| crystal | space group | experimental value | functional | result |
|---|---|---|---|---|
| cubic TcNb₃H₈ | Pm3̄m | - | r²SCAN | total magnetic moment per atom 0.00 μB per atom |
| tetragonal Au₂Y₃ | P4/mbm | - | r²SCAN | total magnetic moment per atom 0.00 μB per atom |
| orthorhombic CrVB₂ | Amm2 | - | r²SCAN, from the optical spectrum | intraband plasma energy ħω_p 4.99 eV |
| orthorhombic magnesium metasilicate | Pbca | refractive index = 1.659 (enstatite, at 589 nm, mean index), size of the birefringence = 0.009 (enstatite, single crystal, at 589 nm, natural gem mineral) | r²SCAN, of the electrons alone, at long wavelengths | real part of the refractive index 1.654; birefringence δ 0.008 |
| hexagonal dirubidium telluride | P6₃/mmc | Rb2Te (phase not stated): band gap = 3.3 eV | r²SCAN+rVV10 | calculated E_g 2.03 eV |
| orthorhombic GaNH₂F₂ | Imm2 | - | DD-RSH-CAM with spin-orbit coupling | calculated E_g^dir − E_g (DD-RSH-CAM) 0.09 eV |
| cubic RbIF₂ | Pa3̄ | - | r²SCAN+rVV10 | total magnetic moment per atom 0.00 μB per atom |
| tetragonal AlCoSi | P4/nmm | - | r²SCAN | formation energy -0.31 eV per atom |